First-principles data

r²SCAN predicts that a Zn atom (bonded to 4 O; 3.56 Å from the defect) at an O vacancy holding two H (charge +2; as one H on metal and a hydroxyl; the missing O was bonded to 1 Ga and 3 Zn; nearest metals Zn at 1.7 Å, Zn at 2.0 Å, Zn at 2.9 Å, Ga at 3.0 Å and Zn at 3.1 Å) in amorphous Ga-Zn oxide (Ga:Zn = 1:2) (remark: not checked against measurements; a learned potential made the glass; includes a lasting rearrangement of the glass; without the cell's charged background, about 0.2 eV higher per unit of positive charge; with the core hole its sign may differ) has an initial-state Zn 1s core-level binding energy shift relative to the Zn average in the defect-free film of -0.18 eV and a defect-induced initial-state shift in the Zn 1s binding energy of the same atom of -0.06 eV.
r²SCAN predicts that a Zn atom (bonded to 4 O; 3.73 Å from the defect) at an O vacancy holding one H (charge +1; as H on metal; the missing O was bonded to 1 In and 2 Ga; nearest metals Ga at 1.9 Å, Ga at 2.2 Å, In at 2.8 Å, In at 3.4 Å and In at 3.5 Å) in a-In–Ga–Zn–O with cation ratio In:Ga:Zn = 3:1:1 (remark: not checked against measurements; a learned potential made the glass; without the cell's charged background, about 0.2 eV higher per unit of positive charge; with the core hole its sign may differ) has an initial-state Zn 1s core-level binding energy shift relative to the Zn average in the defect-free film of -0.21 eV and a defect-induced initial-state shift in the Zn 1s binding energy of the same atom of 0.04 eV.
r²SCAN gives a Zn atom (bonded to 4 O; 3.60 Å from the defect) at interstitial H (charge -1; as H on metal; nearest metals Zn at 1.6 Å, Zn at 1.7 Å, Zn at 2.7 Å, In at 2.9 Å and Zn at 3.2 Å) in In-Zn-O in the amorphous phase (In:Zn at. ratio 1:3) (remark: not checked against measurements; a learned potential made the glass; usually not the lowest form at this charge; includes a lasting rearrangement of the glass; without the cell's charged background, about 0.2 eV higher per unit of positive charge; with the core hole its sign may differ) an initial-state Zn 1s core-level binding energy shift relative to the Zn average in the defect-free film of -0.51 eV and a defect-induced initial-state shift in the Zn 1s binding energy of the same atom of -0.57 eV.
r²SCAN predicts that a Zn atom (bonded to 3 O; to 4 O without the defect; 1.66 Å from the defect) at an O vacancy holding one H (charge -1; as H on metal; the missing O was bonded to 1 In, 1 Ga and 1 Zn; nearest metals Zn at 1.7 Å, Ga at 1.7 Å, In at 2.3 Å, In at 2.8 Å and Zn at 3.2 Å) in a-In–Ga–Zn–O with cation ratio In:Ga:Zn = 2:1:3 (remark: not checked against measurements; a learned potential made the glass; it may ionize in a larger cell; metals trap two of the electrons, and in HSE06 such forms are almost never as stable as charge +1; without the cell's charged background, about 0.2 eV higher per unit of positive charge; with the core hole its sign may differ) has an initial-state Zn 1s core-level binding energy shift relative to the Zn average in the defect-free film of 0.56 eV and a defect-induced initial-state shift in the Zn 1s binding energy of the same atom of 0.68 eV.
r²SCAN predicts that a Zn atom (bonded to 4 O; 3.32 Å from the defect) at interstitial H (charge -1; as H on metal; nearest metals Ga at 1.6 Å, Zn at 2.1 Å, Ga at 2.9 Å, Zn at 3.0 Å and Zn at 3.3 Å) in amorphous Ga-Zn oxide (Ga:Zn = 1:1) (remark: not checked against measurements; a learned potential made the glass; usually not the lowest form at this charge; without the cell's charged background, about 0.2 eV higher per unit of positive charge; with the core hole its sign may differ) has an initial-state Zn 1s core-level binding energy shift relative to the Zn average in the defect-free film of -0.15 eV and a defect-induced initial-state shift in the Zn 1s binding energy of the same atom of -0.10 eV.
r²SCAN gives a Zn atom (bonded to 3 O and 1 H; to 4 O without the defect; 1.79 Å from the defect) at an O vacancy holding one H (charge +1; as H on metal; the missing O was bonded to 5 Zn; nearest metals Zn at 1.9 Å, Zn at 2.3 Å, Zn at 2.3 Å, Zn at 2.4 Å and Zn at 2.7 Å) in Ga-Zn-O in the amorphous phase (Ga:Zn at. ratio 1:5) (remark: not checked against measurements; a learned potential made the glass; without the cell's charged background, about 0.2 eV higher per unit of positive charge; with the core hole its sign may differ) an initial-state Zn 1s core-level binding energy shift relative to the Zn average in the defect-free film of 0.46 eV and a defect-induced initial-state shift in the Zn 1s binding energy of the same atom of -0.07 eV.
r²SCAN predicts that a Zn atom (bonded to 4 O; to 5 O without the defect; 3.39 Å from the defect) at interstitial H (charge -1; as H on metal; nearest metals Ga at 1.7 Å, Zn at 1.8 Å, Ga at 2.7 Å, Ga at 3.1 Å and In at 3.2 Å) in a-In–Ga–Zn–O with cation ratio In:Ga:Zn = 2:3:1 (remark: not checked against measurements; a learned potential made the glass; usually not the lowest form at this charge; without the cell's charged background, about 0.2 eV higher per unit of positive charge; with the core hole its sign may differ) has an initial-state Zn 1s core-level binding energy shift relative to the Zn average in the defect-free film of 0.24 eV and a defect-induced initial-state shift in the Zn 1s binding energy of the same atom of 0.19 eV.
r²SCAN gives a Zn atom (bonded to 4 O; 2.14 Å from the defect) at interstitial H (charge -1; as a hydroxyl; nearest metals Zn at 2.1 Å, Zn at 2.4 Å, In at 2.7 Å, In at 2.8 Å and In at 2.9 Å) in In-Zn-O in the amorphous phase (In:Zn at. ratio 2:1) (remark: not checked against measurements; a learned potential made the glass; it may ionize in a larger cell; metals trap two of the electrons, and in HSE06 such forms are almost never as stable as charge +1; without the cell's charged background, about 0.2 eV higher per unit of positive charge; with the core hole its sign may differ) an initial-state Zn 1s core-level binding energy shift relative to the Zn average in the defect-free film of 0.17 eV and a defect-induced initial-state shift in the Zn 1s binding energy of the same atom of 0.13 eV.